Calculated properties

Compound	Case	Method	Remark	Lower bound on the uptake rate on Mo(110) relative to that on Si<sub>3</sub>N<sub>4</sub> at 150 °C, as log10	Lower bound on the uptake rate on Mo(110) relative to that on Si<sub>3</sub>N<sub>4</sub> at 250 °C, as log10	Lower bound on the uptake rate on Mo(110) relative to that on Si<sub>3</sub>N<sub>4</sub> at 350 °C, as log10	Upper limit of log10 of the uptake rate on Mo(110) over that on Si<sub>3</sub>N<sub>4</sub> at 150 °C	Upper limit of log10 of the uptake rate on Mo(110) over that on Si<sub>3</sub>N<sub>4</sub> at 250 °C	Upper limit of log10 of the uptake rate on Mo(110) over that on Si<sub>3</sub>N<sub>4</sub> at 350 °C
bare Mo(110) vs. amorphous Si<sub>3</sub>N<sub>4</sub>, NH<sub>2</sub> and NH densities 4.3 and 4.3 nm⁻²	initial uptake of Mo(C6H6)2 after the inhibitor aniline (100 Pa; a full layer wherever it stays), precursor partial pressure 10 Pa	transition-state theory on optB88-vdW//r²SCAN+rVV10 (no better than guessing on published processes)	r2SCAN+rVV10 missed its lab check on sticking probabilities; first steps on ideal surfaces, not a film's selectivity; one patch of a glass that a learned potential made; the limits are for a further step that takes 1 s or no time; the slab has a lower form; this approach missed its lab check on selectivity; uptake on Mo(110) is rough; uptake on Si3N4 may be too low	0.1	0.1	0.1	2.6	2.0	1.6